DFT results

Crystal	Space group	Theory	Result
rhombohedral PtAuBi6	R-3, #148	r2SCAN+rVV10	bare Drude plasma energy 4.98 eV; minimum unscreened plasma energy over polarizations 4.93 eV; lowest plasmon energy 14.93 eV; plasmonic quality factor −ε1/ε2 at 633 nm 0.83; solar energy absorption of an opaque layer 25 %; luminous transmittance of a 10 nm thick film 18 %
V4RuIr5	P4/mmm	r²SCAN	bare Drude plasma energy 6.16 eV; minimum unscreened plasma energy over polarizations 4.92 eV; lowest plasmon energy 12.74 eV; solar energy absorption of an opaque layer 32 %; luminous transmittance of a 10 nm thick film 12 %; hyperbolic bandwidth 0.00 eV
CaNi	Pnma	r²SCAN	bare Drude plasma energy 2.89 eV; minimum unscreened plasma energy over polarizations 2.44 eV; lowest plasmon energy 7.38 eV; plasmonic quality factor −ε1/ε2 at 633 nm 0.05; solar energy absorption of an opaque layer 46 %; luminous transmittance of a 10 nm thick film 30 %
orthorhombic SrGaSi	Pmmm, #47	r²SCAN	bare Drude plasma energy 3.85 eV; minimum unscreened plasma energy over polarizations 2.84 eV; lowest plasmon energy 12.81 eV; solar energy absorption of an opaque layer 57 %; luminous transmittance of a 10 nm thick film 37 %; hyperbolic bandwidth 0.00 eV
monoclinic BiNi2Te3	C2/m, #12	r2SCAN+rVV10	bare Drude plasma energy 3.43 eV; minimum unscreened plasma energy over polarizations 2.45 eV; lowest plasmon energy 17.49 eV; plasmonic quality factor −ε1/ε2 at 633 nm 0.26; solar energy absorption of an opaque layer 38 %; luminous transmittance of a 10 nm thick film 22 %
hexagonal Sc6RuGe2	P-62m, #189	r²SCAN	bare Drude plasma energy 1.69 eV; minimum unscreened plasma energy over polarizations 1.39 eV; lowest plasmon energy 14.65 eV; solar energy absorption of an opaque layer 48 %; luminous transmittance of a 10 nm thick film 27 %; hyperbolic bandwidth 0.00 eV
orthorhombic Ca6In5Sn	Cmmm, #65	r²SCAN	bare Drude plasma energy 5.17 eV; lowest plasmon energy 11.38 eV; plasmonic quality factor −ε1/ε2 at 633 nm 0.94; solar energy absorption of an opaque layer 33 %; luminous transmittance of a 10 nm thick film 38 %; hyperbolic bandwidth 0.00 eV
orthorhombic Ca8Cu3In4N5	Immm, #71	r²SCAN	bare Drude plasma energy 2.70 eV; minimum unscreened plasma energy over polarizations 0.78 eV; lowest plasmon energy 0.93 eV; transparency window width above the plasmon energy 0.00 eV; solar energy absorption of an opaque layer 54 %; luminous transmittance of a 10 nm thick film 30 %
orthorhombic Ta5GaAlSn	Fmmm, #69	r²SCAN	bare Drude plasma energy 2.86 eV; minimum unscreened plasma energy over polarizations 2.43 eV; lowest plasmon energy 19.91 eV; solar energy absorption of an opaque layer 45 %; luminous transmittance of a 10 nm thick film 21 %; hyperbolic bandwidth 0.00 eV
YSc2MgAu4	R-3m	r²SCAN	bare Drude plasma energy 3.87 eV; minimum unscreened plasma energy over polarizations 3.76 eV; lowest plasmon energy 11.97 eV; plasmonic quality factor −ε1/ε2 at 633 nm 0.59; solar energy absorption of an opaque layer 36 %; luminous transmittance of a 10 nm thick film 40 %
orthorhombic Zr4IrPd	Cmmm, #65	r²SCAN	bare Drude plasma energy 4.01 eV; minimum unscreened plasma energy over polarizations 3.88 eV; lowest plasmon energy 13.14 eV; plasmonic quality factor −ε1/ε2 at 633 nm 0.15; solar energy absorption of an opaque layer 38 %; luminous transmittance of a 10 nm thick film 19 %
La2Pd4ZnSb3	P-4m2	r²SCAN	bare Drude plasma energy 3.85 eV; minimum unscreened plasma energy over polarizations 3.02 eV; lowest plasmon energy 12.53 eV; solar energy absorption of an opaque layer 47 %; luminous transmittance of a 10 nm thick film 34 %; hyperbolic bandwidth 0.00 eV
tetragonal In4SbTe3	I4/mmm, #139	r2SCAN+rVV10	bare Drude plasma energy 6.20 eV; minimum unscreened plasma energy over polarizations 6.02 eV; lowest plasmon energy 14.15 eV; solar energy absorption of an opaque layer 41 %; luminous transmittance of a 10 nm thick film 20 %; hyperbolic bandwidth 0.00 eV
orthorhombic LaNi5Ge2	Immm, #71	r²SCAN	bare Drude plasma energy 2.98 eV; minimum unscreened plasma energy over polarizations 2.60 eV; lowest plasmon energy 15.35 eV; plasmonic quality factor −ε1/ε2 at 633 nm 0.34; solar energy absorption of an opaque layer 39 %; luminous transmittance of a 10 nm thick film 30 %
TiPd4Pt	C2/m	r²SCAN	bare Drude plasma energy 4.59 eV; minimum unscreened plasma energy over polarizations 4.33 eV; lowest plasmon energy 8.45 eV; plasmonic quality factor −ε1/ε2 at 633 nm 0.18; solar energy absorption of an opaque layer 33 %; luminous transmittance of a 10 nm thick film 13 %
orthorhombic MgPd5Al2	Pbam, #55	r²SCAN	bare Drude plasma energy 3.80 eV; minimum unscreened plasma energy over polarizations 3.35 eV; lowest plasmon energy 15.18 eV; plasmonic quality factor −ε1/ε2 at 633 nm 0.58; solar energy absorption of an opaque layer 34 %; luminous transmittance of a 10 nm thick film 27 %